DFT results

compound, case, method, remark, overall barrier to travel 10 Å from the most stable position [eV]
an extra Ir atom in amorphous Si3N4, "charge 0, mean over cells", r²SCAN+rVV10 on r²SCAN geometries, not checked against measurements; a learned potential made the glass; the guest binds to a flaw of the glass in some cells, 4.00
an extra Cu atom in amorphous SiOₓ with x = 1.5, "charge 0, mean over cells", r²SCAN+rVV10 on r²SCAN geometries, not checked against measurements; the glass is a bond-switching model, 1.11
extra Ru atom in porous OSG (SiCOH) with CH3:Si = 2:3, "charge +1, mean over cells", DD-PBE0 on r²SCAN geometries, not checked against measurements; the glass is a bond-switching model; a saddle is unconfirmed, 0.83
an extra Ba atom in hydrogenated amorphous silicon carbonitride (SiCN:H) with 39% H, "charge 0, mean over cells", DD-PBE0 on r²SCAN geometries, not checked against measurements; the glass is a bond-switching model, 2.49
extra Al atom in fluorosilicate glass (SiOF) with 7% F, "charge 0, mean over cells", r²SCAN+rVV10 on r²SCAN geometries, not checked against measurements; the glass is a bond-switching model; charge or spin leaves the guest in some cells, 2.68
interstitially incorporated K in amorphous Si2N2O, "charge +1, mean over cells", r²SCAN+rVV10 on r²SCAN geometries, not checked against measurements; a learned potential made the glass; the guest binds to a flaw of the glass in some cells, 5.17
interstitially incorporated Li in amorphous Sc2O3, "charge +1, mean over cells", DD-PBE0 on r²SCAN geometries, not checked against measurements; a learned potential made the glass, 1.32
an extra K atom in amorphous Si4O5N2, "charge +1, mean over cells", PBEsol on r²SCAN geometries, not checked against measurements; a learned potential made the glass, 1.80
isolated Ga atom dissolved in sp²-bonded a-BN, "charge +1, mean over cells", DD-PBE0 on r²SCAN geometries, "not checked against measurements; the glass is a bond-switching model; may be too low, as a lower state was found", 3.18
an extra Cu atom in amorphous As2Se3, "charge +1, mean over cells", DD-PBE0 on r²SCAN geometries, the same calculation in r2SCAN missed its lab check; a learned potential made the glass; the guest binds to a flaw of the glass in some cells, 0.76
interstitially incorporated Na in amorphous Ga2O3, "charge +1, mean over cells", r2SCAN, not checked against measurements; a learned potential made the glass, 2.61
an extra Pb atom in amorphous InGaZnO4, "charge +2, mean over cells", PBEsol on r²SCAN geometries, not checked against measurements; a learned potential made the glass; a lower path may be missing, 2.67